[PBEsol] Ge2SSe (space group R-3m): lowest ω_opt(Γ) (< 0 if imaginary) = -83.35 cm^-1
[PET-OMat-S (machine-learned potential)] NaVP2S7 (space group C2): lowest ω_opt(Γ) (< 0 if imaginary) = 45.58 cm^-1
[PBEsol] Os (space group P63/mmc), +2% biaxial strain in the (11-20) plane: lowest ω_opt(Γ) (< 0 if imaginary) = 156.2 cm^-1
[EAM (force field)] monoclinic NiCo₂ (space group No. 8): lowest ω_opt(Γ) (< 0 if imaginary) = 96.46 cm^-1
[PET-MAD-S 1.6 (machine-learned potential)] Na3RbF4 (space group Cmmm): lowest ω_opt(Γ) (< 0 if imaginary) = 57.89 cm^-1
[PBEsol] trigonal ZnBeTe₂ (space group No. 156): lowest ω_opt(Γ) (< 0 if imaginary) = 49.22 cm^-1, relative permittivity ε_r (electronic contribution, averaged over directions) = 8.068, direction-averaged n(0) = 2.840
[PET-OMat-S (machine-learned potential)] cubic WInO₃ (space group No. 221), -1.5% uniaxial strain parallel to [001]: lowest ω_opt(Γ) (< 0 if imaginary) = 78.17 cm^-1
[CHGNet 0.3.0 (machine-learned potential)] tetragonal NbZrCN (space group No. 123), -0.5% uniaxial strain parallel to [001]: lowest ω_opt(Γ) (< 0 if imaginary) = -37.84 cm^-1